Computed values

crystal, symmetry, case, functional, remark, Seebeck coefficient at 300 K (doping 1e+18 per cm³) [μV/K], Seebeck coefficient at 300 K (doping 1e+19 per cm³) [μV/K], Seebeck coefficient at 300 K (doping 1e+20 per cm³) [μV/K], Seebeck coefficient at 300 K (doping 1e+21 per cm³) [μV/K]
ZnP, Pbca, electron transport, r2SCAN+SOC, "The undoped crystal's own electrons and holes change the coefficient by 10 μV/K or more up to 10¹⁸ per cm³ at 900 K, and the second set's often at heavier doping and lower temperature too. Those values hang on the gap, and on giving electrons and holes the same relaxation time. r2SCAN usually makes a gap too narrow. HSE06 gives these bands a gap of 1.41 eV", -532, -336, -153, -49
CuScGe, P-62m, hole-type charge carriers, HSE06+SOC, -, -15, -15, -15, 10
C4H5LiO2, C2/c, electrons, r2SCAN+SOC, "The electrons are so heavy that they may hop rather than move in bands, which the calculation assumes", -752, -553, -355, -156
Mg2AlSbO6, R3, holes, HSE06+SOC, -, 732, 534, 338, 157